Computed values

formula  space group  method  direction-averaged linear expansion coefficient αL(300 K) computed with the r2SCAN functional [10⁻⁶/K]  r²SCAN mean coefficient of linear thermal expansion (CLTE) between 300 and 1000 K [10⁻⁶/K]  mode-averaged Grüneisen parameter at 300 K calculated with the r²SCAN functional  (∂P/∂T)_V at 300 K (r2SCAN) [MPa/K]
orthorhombic BCoW  Pnma, no. 62  r²SCAN, quasi-harmonic to first order  5.7  6.7  1.82  6.01
trigonal Cd₃Cu₇Ni₅Sc₃  P3m1, no. 156  r²SCAN, quasi-harmonic to first order  13.3  13.9  1.87  5.34
tetragonal HfN₄O₄Sc₇  P4/mmm, no. 123  r²SCAN, quasi-harmonic to first order  7.9  9.4  1.66  4.89
TiMo3B8  P21/m  r²SCAN, quasi-harmonic to first order  5.7  7.5  1.67  5.02